According to HSE06, O substituting for F in InHF2 in P4/mmm (25% O) has a theoretical energy of the lowest unoccupied state relative to the highest occupied state of 1.954 eV, a total magnetic moment per cell of 1 μ_B and a maximum local spin moment of 0.762 μ_B.

According to optB88-vdW, Mo1 S2 Te2 W1 in P3m1 has a theoretical energy of the lowest unoccupied state relative to the highest occupied state of 0.086 eV.

According to r2SCAN+D4, Bi3 Se2 Te1 in P3m1 has a theoretical energy of the lowest unoccupied state relative to the highest occupied state of 0.000 eV.

According to PBE, ordered CdSe0.4Te0.6 in R3m has a theoretical energy of the lowest unoccupied state relative to the highest occupied state of 0.181 eV.

According to PBE+D3(BJ), neutral Li at an interstitial site in Hf2 S10 Sn1 Zr2 in P-3m1 (45-atom cell) has a theoretical energy of the lowest unoccupied state relative to the highest occupied state of 0.000 eV.

According to r2SCAN+D4, the neutral Sb vacancy (site 3 of 5) in ordered In0.4Al0.6Sb in Cm (30-atom cell) has a theoretical energy of the lowest unoccupied state relative to the highest occupied state of 0.000 eV.

According to HSEsol, a neutral Sb-on-P antisite in As2 In4 P1 Sb1 in Amm2 (32-atom cell) has a theoretical energy of the lowest unoccupied state relative to the highest occupied state of 0.023 eV.

According to HSE03, S substituting for Cl (next to 2 Ti) in a sheet of ZnTiO2Cl2 (1 in 8) has a theoretical energy of the lowest unoccupied state relative to the highest occupied state of 1.925 eV, a total magnetic moment per cell of 1 μ_B and a maximum local spin moment of 0.550 μ_B.

At the r2SCAN level, As1 Li1 Se2 in C2/m shows a theoretical energy of the lowest unoccupied state relative to the highest occupied state of 0.184 eV.

According to HSE06, a Nb-on-Sn substitution (next to 6 S) in S1 Se1 Sn1 in P3m1 (1 in 8) (remark: doubtful: the step to a band edge, which was taken from another method's bands, may not hold here) has a theoretical energy of the lowest unoccupied state relative to the highest occupied state of 0.000 eV.

At the PBE0 level, a Cd-on-Y substitution in YVO4 (yttrium orthovanadate) in I41/amd (25% Cd) shows a theoretical energy of the lowest unoccupied state relative to the highest occupied state of 0.000 eV and a maximum local spin moment of 0.138 μ_B.

According to PBEsol, a neutral Sb-on-As antisite in As1 In4 P2 Sb1 in R3m (32-atom cell) has a theoretical energy of the lowest unoccupied state relative to the highest occupied state of 0.000 eV.